Computed values

AlSb [R-3m] (P = 6 GPa) was studied in DFT-PBEsol, where its density of states within about 0.2 eV of the Fermi energy equals 0.493 states/eV per atom and its average Fermi velocity equals 14.37 10⁵ m/s.